Calculations on Co<sub>4</sub>Mn<sub>3</sub>Ge (I4/mmm, No. 139) with r²SCAN yield an elongation of the equilibrium shape of 1, a flatness of the equilibrium shape of 1.034, a share of the equilibrium shape on its main form of face of 20 %, a mean surface energy of the equilibrium shape of 2.21 J/m², a formation energy of a 5 nm particle of 0.003 eV per atom and a sphericity of the equilibrium shape of 0.96. Calculations on Li3Ga2 (R-3m) with r2SCAN+rVV10 yield an elongation of the equilibrium shape of 1, a flatness of the equilibrium shape of 1.047, a share of the equilibrium shape on its main form of face of 25 %, a mean surface energy of the equilibrium shape of 0.90 J/m², a formation energy of a 5 nm particle of -0.246 eV per atom and a sphericity of the equilibrium shape of 0.97. With r2SCAN+rVV10, we obtain for Zr6Co23 (Fm-3m) an elongation of the equilibrium shape of 1, a flatness of the equilibrium shape of 1, a mean surface energy of the equilibrium shape of 2.763 J/m², a formation energy of a 5 nm particle of 0.079 eV per atom and a sphericity of the equilibrium shape of 0.97. With r2SCAN+rVV10, we obtain for MAX-phase InZr<sub>2</sub>N an elongation of the equilibrium shape of 1.23, a flatness of the equilibrium shape of 1, a share of the equilibrium shape on its main form of face of 46 %, a mean surface energy of the equilibrium shape of 1.86 J/m², a formation energy of a 5 nm particle of -1.013 eV per atom and a sphericity of the equilibrium shape of 0.94. Calculations on Pr4BBr5 (C2/m) with r2SCAN+rVV10 yield an elongation of the equilibrium shape of 2.03, a flatness of the equilibrium shape of 1.345, a share of the equilibrium shape on its main form of face of 43 %, a mean surface energy of the equilibrium shape of 0.34 J/m², a formation energy of a 5 nm particle of -1.536 eV per atom and a sphericity of the equilibrium shape of 0.81. Calculations on Al<sub>2</sub>MgLi<sub>3</sub> (P2<sub>1</sub>/m, No. 11) with r2SCAN+rVV10 yield an elongation of the equilibrium shape of 1.1, a flatness of the equilibrium shape of 1.06, a share of the equilibrium shape on its main form of face of 16 %, a mean surface energy of the equilibrium shape of 0.85 J/m², a formation energy of a 5 nm particle of 0.012 eV per atom and a sphericity of the equilibrium shape of 0.95. Calculations on Pd<sub>5</sub>Ni (P4/mmm, No. 123) with r²SCAN yield an elongation of the equilibrium shape of 1, a flatness of the equilibrium shape of 1.04, a mean surface energy of the equilibrium shape of 1.641 J/m², a formation energy of a 5 nm particle of 0.175 eV per atom and a sphericity of the equilibrium shape of 0.93. Calculations on ZnMg<sub>3</sub>S<sub>4</sub> (P-43m, No. 215) with r²SCAN yield an elongation of the equilibrium shape of 1, a flatness of the equilibrium shape of 1, a share of the equilibrium shape on its main form of face of 100 %, a mean surface energy of the equilibrium shape of 0.638 J/m², a formation energy of a 5 nm particle of -1.353 eV per atom and a sphericity of the equilibrium shape of 0.90. With r²SCAN, we obtain for Ti3SiN (Cmcm) an elongation of the equilibrium shape of 1.18, a flatness of the equilibrium shape of 1.02, a share of the equilibrium shape on its main form of face of 53 %, a mean surface energy of the equilibrium shape of 2.168 J/m², a formation energy of a 5 nm particle of -1.057 eV per atom and a sphericity of the equilibrium shape of 0.90. Calculations on Hf2GeSb3 (P-4m2) with r2SCAN+rVV10 yield an elongation of the equilibrium shape of 1, a flatness of the equilibrium shape of 1.06, a share of the equilibrium shape on its main form of face of 34 %, a mean surface energy of the equilibrium shape of 1.176 J/m², a formation energy of a 5 nm particle of -0.319 eV per atom and a sphericity of the equilibrium shape of 0.95. With r²SCAN, we obtain for V<sub>3</sub>C<sub>2</sub> (Cmcm, No. 63) an elongation of the equilibrium shape of 1.04, a flatness of the equilibrium shape of 1.003, a share of the equilibrium shape on its main form of face of 50 %, a mean surface energy of the equilibrium shape of 2.67 J/m², a formation energy of a 5 nm particle of -0.378 eV per atom and a sphericity of the equilibrium shape of 0.90. Calculations on Y<sub>8</sub>Ge<sub>3</sub>Te<sub>4</sub>Se (R-3m, No. 166) with r2SCAN+rVV10 yield an elongation of the equilibrium shape of 1.01, a flatness of the equilibrium shape of 1, a share of the equilibrium shape on its main form of face of 99 %, a mean surface energy of the equilibrium shape of 0.80 J/m², a formation energy of a 5 nm particle of -1.369 eV per atom and a sphericity of the equilibrium shape of 0.81. With r2SCAN+rVV10, we obtain for CrLuB<sub>4</sub> (Pbam, No. 55) an elongation of the equilibrium shape of 1.04, a flatness of the equilibrium shape of 1.03, a share of the equilibrium shape on its main form of face of 35 %, a mean surface energy of the equilibrium shape of 3.16 J/m², a formation energy of a 5 nm particle of -0.517 eV per atom and a sphericity of the equilibrium shape of 0.94. With r²SCAN, we obtain for ScHf4NbSi4 (P4/m) an elongation of the equilibrium shape of 1.09, a flatness of the equilibrium shape of 1, a share of the equilibrium shape on its main form of face of 19.8 %, a mean surface energy of the equilibrium shape of 2.03 J/m², a formation energy of a 5 nm particle of -0.540 eV per atom and a sphericity of the equilibrium shape of 0.96. With r²SCAN, we obtain for LaBa<sub>4</sub>O<sub>5</sub> (I4, No. 79) an elongation of the equilibrium shape of 1, a flatness of the equilibrium shape of 1.006, a share of the equilibrium shape on its main form of face of 54 %, a mean surface energy of the equilibrium shape of 0.44 J/m², a formation energy of a 5 nm particle of -2.755 eV per atom and a sphericity of the equilibrium shape of 0.88. Calculations on TiZr<sub>3</sub>O<sub>8</sub> (I-42m, No. 121) with r2SCAN+rVV10 yield an elongation of the equilibrium shape of 1, a flatness of the equilibrium shape of 1.079, a share of the equilibrium shape on its main form of face of 35 %, a mean surface energy of the equilibrium shape of 1.64 J/m², a formation energy of a 5 nm particle of -3.540 eV per atom and a sphericity of the equilibrium shape of 0.96. With r²SCAN, we obtain for Rh<sub>4</sub>HfHo<sub>3</sub> (P4/mmm, No. 123) an elongation of the equilibrium shape of 1.02, a flatness of the equilibrium shape of 1, a share of the equilibrium shape on its main form of face of 39.6 %, a mean surface energy of the equilibrium shape of 1.52 J/m², a formation energy of a 5 nm particle of -0.741 eV per atom and a sphericity of the equilibrium shape of 0.95. With r²SCAN, we obtain for Ti<sub>2</sub>HfP (Cmcm, No. 63) an elongation of the equilibrium shape of 1.07, a flatness of the equilibrium shape of 1.02, a share of the equilibrium shape on its main form of face of 18.8 %, a mean surface energy of the equilibrium shape of 2.23 J/m², a formation energy of a 5 nm particle of -0.656 eV per atom and a sphericity of the equilibrium shape of 0.97. With r²SCAN, we obtain for MoZrP (P-62m, No. 189) an elongation of the equilibrium shape of 1, a flatness of the equilibrium shape of 1.02, a share of the equilibrium shape on its main form of face of 49.7 %, a mean surface energy of the equilibrium shape of 2.32 J/m², a formation energy of a 5 nm particle of -0.785 eV per atom and a sphericity of the equilibrium shape of 0.96. With r2SCAN+rVV10, we obtain for sylvanite (AuAgTe<sub>4</sub>) an elongation of the equilibrium shape of 1.26, a flatness of the equilibrium shape of 1.445, a share of the equilibrium shape on its main form of face of 33 %, a mean surface energy of the equilibrium shape of 0.46 J/m², a formation energy of a 5 nm particle of 0.032 eV per atom and a sphericity of the equilibrium shape of 0.90. With r2SCAN+rVV10, we obtain for Sc7Ge2Te2 (Imm2) an elongation of the equilibrium shape of 1.24, a flatness of the equilibrium shape of 1.082, a share of the equilibrium shape on its main form of face of 23 %, a mean surface energy of the equilibrium shape of 1.14 J/m², a formation energy of a 5 nm particle of -0.733 eV per atom and a sphericity of the equilibrium shape of 0.95. Calculations on Y<sub>2</sub>SiSe (I4<sub>1</sub>/amd, No. 141) with r2SCAN+rVV10 yield an elongation of the equilibrium shape of 1, a flatness of the equilibrium shape of 1, a mean surface energy of the equilibrium shape of 0.93 J/m², a formation energy of a 5 nm particle of -1.343 eV per atom and a sphericity of the equilibrium shape of 0.84. Calculations on Ir<sub>2</sub>BaO<sub>6</sub> (R3, No. 146) with r²SCAN (remark: with most of the surface rearranged) yield an elongation of the equilibrium shape of 1.14, a flatness of the equilibrium shape of 1, a share of the equilibrium shape on its main form of face of 36 %, a mean surface energy of the equilibrium shape of 0.914 J/m², a formation energy of a 5 nm particle of -1.274 eV per atom and a sphericity of the equilibrium shape of 0.95. Calculations on Ba<sub>7</sub>Sb<sub>3</sub>O<sub>2</sub> (I4/mmm, No. 139) with r²SCAN yield an elongation of the equilibrium shape of 1, a flatness of the equilibrium shape of 1.154, a share of the equilibrium shape on its main form of face of 27 %, a mean surface energy of the equilibrium shape of 0.42 J/m², a formation energy of a 5 nm particle of -1.655 eV per atom and a sphericity of the equilibrium shape of 0.93. Calculations on Hg<sub>6</sub>EuNa (P-6m2, No. 187) with r²SCAN yield an elongation of the equilibrium shape of 1.13, a flatness of the equilibrium shape of 1, a share of the equilibrium shape on its main form of face of 43 %, a mean surface energy of the equilibrium shape of 0.454 J/m², a formation energy of a 5 nm particle of -0.255 eV per atom and a sphericity of the equilibrium shape of 0.95. Calculations on AlGa<sub>10</sub>ZnZr<sub>4</sub> (P4mm, No. 99) with r2SCAN+rVV10 yield an elongation of the equilibrium shape of 1, a flatness of the equilibrium shape of 1.05, a mean surface energy of the equilibrium shape of 1.53 J/m², a formation energy of a 5 nm particle of -0.318 eV per atom, a sphericity of the equilibrium shape of 0.94 and a share of the equilibrium shape on {001} of 12 %. With r²SCAN, we obtain for V6O13 (C2/m) an elongation of the equilibrium shape of 1.16, a flatness of the equilibrium shape of 1.88, a share of the equilibrium shape on its main form of face of 50 %, a mean surface energy of the equilibrium shape of 0.63 J/m², a formation energy of a 5 nm particle of -2.523 eV per atom and a sphericity of the equilibrium shape of 0.79. With r2SCAN+rVV10, we obtain for ZrAuGa2 (P4/mmm) an elongation of the equilibrium shape of 1.04, a flatness of the equilibrium shape of 1, a share of the equilibrium shape on its main form of face of 21 %, a mean surface energy of the equilibrium shape of 1.70 J/m², a formation energy of a 5 nm particle of -0.344 eV per atom and a sphericity of the equilibrium shape of 0.98. With r2SCAN+D4, we obtain for tsumoite (BiTe) an elongation of the equilibrium shape of 1, a flatness of the equilibrium shape of 3.27, a share of the equilibrium shape on its main form of face of 60 %, a mean surface energy of the equilibrium shape of 0.25 J/m², a formation energy of a 5 nm particle of -0.135 eV per atom and a sphericity of the equilibrium shape of 0.73. Calculations on URh3B (Pm-3m) with r²SCAN yield an elongation of the equilibrium shape of 1, a flatness of the equilibrium shape of 1, a mean surface energy of the equilibrium shape of 1.959 J/m², a formation energy of a 5 nm particle of -0.462 eV per atom and a sphericity of the equilibrium shape of 0.98. With r²SCAN, we obtain for IrBiBa<sub>2</sub>O<sub>6</sub> (R-3, No. 148) an elongation of the equilibrium shape of 1.04, a flatness of the equilibrium shape of 1, a share of the equilibrium shape on its main form of face of 65 %, a mean surface energy of the equilibrium shape of 0.60 J/m², a formation energy of a 5 nm particle of -1.827 eV per atom and a sphericity of the equilibrium shape of 0.89. With r2SCAN+rVV10, we obtain for Bi<sub>2</sub>SnCd (I-42d, No. 122) (remark: with most of the surface rearranged) an elongation of the equilibrium shape of 1.03, a flatness of the equilibrium shape of 1, a share of the equilibrium shape on its main form of face of 50 %, a mean surface energy of the equilibrium shape of 0.45 J/m², a formation energy of a 5 nm particle of 0.212 eV per atom and a sphericity of the equilibrium shape of 0.97.